DFT results

With PET-OMAD-S (machine-learned potential), we obtain for a neutral Y-on-Pt antisite defect (Y_Pt) (5-fold site) in CuGe4Pt3Y2 (P-4m2) (30-atom host supercell, chemical potentials taken from the elemental phases) a defect formation enthalpy ΔHf of 2.69 eV. With rVV10, we obtain for Sn at the Nb position (Sn_Nb) in BrI2NbO (C2) (16.7% Sn doping) a calculated largest energy gap near the Fermi level of 0.694 eV and a calculated E_gap (HOMO-LUMO) of 0.000 eV. Calculations on Ag2BiSbSe4 (Imma) with PET-MAD-S 1.6 (machine-learned potential) yield a G_Hill of 18.84 GPa, a Young's modulus (Voigt–Reuss–Hill average) of 51.07 GPa, a νH of 0.355, a longitudinal acoustic velocity (polycrystalline average) of 3.386 km/s, a speed of sound (shear waves, polycrystal) of 1.604 km/s and a Debye temperature from elastic constants of 185.1 K. Calculations on BaSr15 (P4/mmm) with r²SCAN yield an a of 6.163 Å and a lattice parameter c of 24.16 Å. With HSE12s, we obtain for a (010)-oriented AuCaSr2 surface (Pnma) (5.2-Å-thick slab) a DOS within ~0.2 eV of EF of 0.815 states/eV per atom. With HSE06, we obtain for the (001) surface of FrGaS2 (C2/c) (10.9 Å film) a calculated band gap Eg of 3.65 eV. Calculations on N at the P position (N_P) in chalcopyrite cadmium silicon diphosphide (1 of 16 replaced) with PBEsol yield a ΔE_sub of -0.02 eV. Calculations on RhCo3 (P4/mmm) with PBEsol yield a bulk modulus B0 of 234 GPa. With HISS, we obtain for the (010) surface of CsPbAs (R3m) (6.5 Å film) a CBM depth below vacuum of 2.40 eV. With LDA, we obtain for the (101) surface of Ti5ZnSb2 (I4/mcm) (4.6 Å film) a work function φ of 3.68 eV. With optPBE-vdW, we obtain for Pb at the Sc position (Pb_Sc) in a sheet of scandium thiophosphate (ScPS4) (1 of 6 replaced) a CBM depth below vacuum of 6.36 eV. Calculations on Zn substituting for Mg (next to 2 Ag, 6 Au and 6 Mg) in Mg3Au2Ag2 (C2/m) (1 in 12) with r²SCAN yield a ΔE_sub of 0.65 eV. With r2SCAN+D4, we obtain for Bi at the S position (Bi_S) in ordered Rb1.5K0.5S (P-4m2) (1 of 8 replaced) a cell spin magnetic moment of 1 Bohr magnetons and a maximum site-projected spin moment of 0.600 Bohr magnetons. Calculations on PdZrSb2 (P4/nmm) with PBEsol yield an atomic volume of 20.6 Å³ per atom. Calculations on a (010)-oriented AsAuTe4 surface (C2/m) (8.4-Å-thick slab) with MGGAC yield a DOS within ~0.2 eV of EF of 0.431 states/eV per atom. Calculations on As at the S position (As_S) (next to 5 Gd) in gadolinium disulfide (GdS2) (P21/c) (1 of 16 replaced) with PBEsol yield an a of 7.902 Å, a unit-cell parameter b of 3.893 Å, a lattice parameter c of 7.767 Å, an average of the 5 shortest interatomic distances from the doping site of 2.881 Å and a change in average atomic volume of 0.879 %.